Computed values

| Formula | Symmetry | System | Method | Remark | Substitution energy [eV] |
|---|---|---|---|---|---|
| Mn5Si3-type Zr$_{5}$Si$_{3}$ | P6$_{3}$/mcm | Ca$_\text{Zr}$ (15-fold site), 1/20 substitution | SOGGA11 | doubtful: it includes the strain energy of another functional's geometry | 1.3 |
| HPbSeBr | C2/m | I$_\text{Br}$, 1/6 substitution | hybrid DFT (HSE06) | doubtful: it includes the strain energy of another functional's geometry | 0.4 |
| Ga5Al3As6Sb2 | Pm | Te substituting for Sb (next to 1 Al and 3 Ga), 1 in 4 | hybrid DFT (HSE06) | - | 0.6 |
| Cu$_{2}$Al$_{3}$ | P$\bar{3}$m1 | Zn$_\text{Cu}$, 1/12 substitution | DFT-PBEsol | - | 1.1 |
| LaSc$_{2}$In$_{3}$ | P4/mmm | Ta$_\text{Sc}$, 1/8 substitution | hybrid DFT (HSE06) | - | 2.3 |
| Mg3Y4Sn | R-3m | Pb substituting for Mg (next to 3 Mg, 3 Sn and 8 Y), 1 in 12 | DFT (LDA) | doubtful: it includes the strain energy of another functional's geometry | -1.2 |
| Zn$_{2}$BiVO$_{6}$ | P$\bar{1}$ | Ge$_\text{Bi}$, 1/4 substitution | DFT (r2SCAN) | - | 0.9 |
| Y$_{2}$Rh$_{3}$Cu | R$\bar{3}$m | Ni$_\text{Cu}$, 1/4 substitution | DFT-PBEsol | - | -0.3 |
| NiAl$_{8}$ | I4/mmm | Ga$_\text{Al}$ (next to 11 Al and 1 Ni), 1/24 substitution | PET-MAD-S 1.6 (machine-learned potential) | - | 0.2 |
| ordered HfSe$_{1.5}$Te$_{0.5}$ | Pm | Cl$_\text{Se}$ (site 2 of 3), 1/12 substitution | DFT (LDA) | doubtful: it includes the strain energy of another functional's geometry | -0.9 |
| alpha-tungstic oxide | P4/ncc | Co$_\text{W}$, 1/8 substitution | r²SCAN+rVV10 | - | 9.1 |
| TaMoSiC3 | P3m1 | B substituting for C (next to 3 Mo and 1 Ta), 1 in 12 | PET-OMat-S (machine-learned potential) | - | 0.7 |
| orthorhombic perovskite scandium orthoaluminate | - | Te$_\text{Al}$, 1/8 substitution | TM | doubtful: it includes the strain energy of another functional's geometry | 10.6 |
| VPt4SSe9 | P3m1 | Te substituting for Se (site 8 of 9), 1 in 27 | r²SCAN+D3(BJ) | doubtful: the cells may differ in a second way, such as a distortion that only some of them made, so their differences needn't come from the stated change | 0.2 |
| In$_{4}$Ga$_{2}$P$_{3}$As$_{3}$ | Pm | Si$_\text{Ga}$ (next to 1 As and 3 P), 1/4 substitution | N12 | - | 1.3 |
| V$_{4}$GaSiN$_{2}$ | P$\bar{6}$m2 | In$_\text{V}$ (site 1 of 2), 1/16 substitution | optB88-vdW | doubtful: it includes the strain energy of another functional's geometry | 4.4 |